First-principles data

## V3Nb3C5N (P4/mmm)
mTASK results
near-Fermi-level density of states (DOS, window half-width ≈ 0.4 eV): 0.521 states/eV per atom

## AlNbTi2C2 (P3m1)
HSE03 results
near-Fermi-level density of states (DOS, window half-width ≈ 0.4 eV): 0.275 states/eV per atom

## Cd2C (Fm-3m)
DFT (PBEsol) results
near-Fermi-level density of states (DOS, window half-width ≈ 0.4 eV): 0.138 states/eV per atom
highest phonon frequency at q = 0 for the cell used in the calculation: 374.5 1/cm

## Sn4RuMn (I422)
DFT (PBEsol) results
near-Fermi-level density of states (DOS, window half-width ≈ 0.4 eV): 0.535 states/eV per atom
DOS spin polarization near EF: -25.09 %
highest phonon frequency at q = 0 for the cell used in the calculation: 228.2 1/cm
maximum site-projected spin moment: 2.759 μB
energy of mixing ΔE_mix (reference states: MnSn2 and RuSn2, both in space group I4/mcm): -20.25 meV per atom

## Nb3HfS8 (C2/m)
DFT (r2SCAN) results
near-Fermi-level density of states (DOS, window half-width ≈ 0.4 eV): 0.491 states/eV per atom

## Sc4BiSb3S4 (I4mm)
optB88-vdW results
near-Fermi-level density of states (DOS, window half-width ≈ 0.4 eV): 0.453 states/eV per atom

## SiC2As4 (Pn-3m)
DFT (r2SCAN) results
near-Fermi-level density of states (DOS, window half-width ≈ 0.4 eV): 0.767 states/eV per atom

## AlV3Ta2 (R-3m)
optB88-vdW results
near-Fermi-level density of states (DOS, window half-width ≈ 0.4 eV): 1.073 states/eV per atom

## Fe2PbO4 (Fd-3m)
DFT (r2SCAN) results
remark: not the ground state; doubtful: two programs disagree under PBEsol
near-Fermi-level density of states (DOS, window half-width ≈ 0.4 eV): 0.275 states/eV per atom

## Ga6CdZn2Hf3 (C2/m)
DFT (r2SCAN) results
near-Fermi-level density of states (DOS, window half-width ≈ 0.4 eV): 0.269 states/eV per atom
highest phonon frequency at q = 0 for the cell used in the calculation: 213.7 1/cm
energy of mixing ΔE_mix (reference states: HfZnGa2 and HfCdGa2, both in space group P4/mmm): 9.926 meV per atom

## ordered Sn0.5Si3.5Ge3C (Imm2)
DFT (r2SCAN) results
near-Fermi-level density of states (DOS, window half-width ≈ 0.4 eV): 0.154 states/eV per atom

## CuTa2Hf (P4/mmm)
r2SCAN+SOC results
near-Fermi-level density of states (DOS, window half-width ≈ 0.4 eV): 0.920 states/eV per atom

## SrPtSn3 (Fmm2)
DFT (r2SCAN) results
near-Fermi-level density of states (DOS, window half-width ≈ 0.4 eV): 0.317 states/eV per atom
highest phonon frequency at q = 0 for the cell used in the calculation: 192.1 1/cm

## AuCoCaGe2 (F222)
DFT (PBEsol) results
near-Fermi-level density of states (DOS, window half-width ≈ 0.4 eV): 0.590 states/eV per atom
DOS spin polarization near EF: -19.95 %
maximum site-projected spin moment: 1.161 μB

## AlMoTi2C2 (P63mc)
DFT (PBEsol) results
near-Fermi-level density of states (DOS, window half-width ≈ 0.4 eV): 0.346 states/eV per atom
arithmetic mean of the Voigt and Reuss shear moduli: 145.5 GPa
modulus of elasticity (Hill average): 349.4 GPa
elastic constant C11: 391.6 GPa
elastic constant C12: 86.70 GPa
elastic constant C13: 112.7 GPa

## FeRh2Sn (I4/mmm)
revTPSS results
remark: not the ground state
near-Fermi-level density of states (DOS, window half-width ≈ 0.4 eV): 0.943 states/eV per atom
maximum site-projected spin moment: 3.130 μB

## CdNS3 (R-3)
rVV10 results
near-Fermi-level density of states (DOS, window half-width ≈ 0.4 eV): 0.183 states/eV per atom
arithmetic mean of the Voigt and Reuss shear moduli: 15.51 GPa
modulus of elasticity (Hill average): 41.33 GPa
elastic constant C11: 94.77 GPa
elastic constant C12: 38.88 GPa
elastic constant C13: 23.63 GPa

## CsNa2 (P63/mmc)
DFT (PBEsol) results
near-Fermi-level density of states (DOS, window half-width ≈ 0.4 eV): 0.653 states/eV per atom
arithmetic mean of the Voigt and Reuss shear moduli: 2.72 GPa
modulus of elasticity (Hill average): 6.86 GPa
elastic constant C11: 8.42 GPa
elastic constant C12: 3.03 GPa
elastic constant C13: 2.64 GPa

## Rh6Lu2YCa3 (Cmmm)
vdW-DF-cx results
near-Fermi-level density of states (DOS, window half-width ≈ 0.4 eV): 0.393 states/eV per atom

## bismuth oxytelluride (I4/mmm)
PBEsol+D3 results
near-Fermi-level density of states (DOS, window half-width ≈ 0.4 eV): 0.082 states/eV per atom

## Ag2Hf2ScY (P-1)
HSEsol results
near-Fermi-level density of states (DOS, window half-width ≈ 0.4 eV): 0.605 states/eV per atom
energy of mixing ΔE_mix (reference states: ScHfAg and YHfAg, both in space group Cmcm): 10.78 meV per atom

## Pt4Ru2ScZr5 (I4mm)
DFT (PBEsol) results
near-Fermi-level density of states (DOS, window half-width ≈ 0.4 eV): 0.713 states/eV per atom
highest phonon frequency at q = 0 for the cell used in the calculation: 256.1 1/cm
energy of mixing ΔE_mix (reference states: Sc3RuPt2 and Zr3RuPt2, both in space group P4/mmm): -1.935 meV per atom

## In2B4As3Bi3 (P3m1), lattice fixed to that of In2B4As3Sb3
hybrid DFT (HSE06) results
near-Fermi-level density of states (DOS, window half-width ≈ 0.4 eV): 0.024 states/eV per atom

## Ir3RuSr8 (Pm-3m), +2% uniaxial deformation along [111], cell otherwise fixed
DFT (PBEsol) results
remark: doubtful: the average over energy may be far from the value at the Fermi level itself, and can even change the other way
near-Fermi-level density of states (DOS, window half-width ≈ 0.4 eV): 0.744 states/eV per atom